Computed values

rev-vdW-DF2 predicts that the reaction Al(N(CH3)2)(hfac)* → Al(N(CH3)2)* + hfac* on Al/Cu-terminated θ-CuAl2(101) (hfac: hexafluoroacetylacetonate) (remark: the surface itself rearranges; a much lower path may exist; DFT didn't follow the whole path) has a TS Al···O distance (bond cleavage) of 2.43 Å, a modulus of the imaginary harmonic frequency of the transition structure on a rigid slab of 101 cm⁻¹, a net charge on the adsorbate at the saddle point (Bader partitioning) of -1.99 e and an E_ZPE(TS) − E_ZPE(IS) of -0.08 eV.

HSE predicts that potassium at an interstitial site in tetragonal PbTiO3 has a d_min(K–O), q = +1 of 2.41 Å and a d_min(K–O), q = 0 of 2.42 Å.

rev-vdW-DF2 gives the reaction Ta(CH3O)5(NH3)* → Ta(CH3O)5* + NH3* on N-terminated ε-TaN(10-11) a TS Ta···N distance (bond cleavage) of 3.08 Å, a modulus of the imaginary harmonic frequency of the transition structure on a rigid slab of 95 cm⁻¹, a net charge on the adsorbate at the saddle point (Bader partitioning) of -0.60 e and an E_ZPE(TS) − E_ZPE(IS) of -0.07 eV.

r2SCAN+rVV10 predicts that the reaction H(surface) + 1/2 I2(g) → I(surface) + 1/2 H2(g) on H-capped 4H-SiC(000-1) with 3.1 H per nm² swapped for I (one H on every top C before exchange) (0.98 nm² surface cell) (remark: this method missed its lab check on metals; on the hexagonally stacked one of this polytype's two terraces) has a mean energy change of the reaction on going from zero to this coverage of 0.22 eV.